At the PBEsol level, CsRbSnI6 (space group F-43m) shows a K0 of 12 GPa.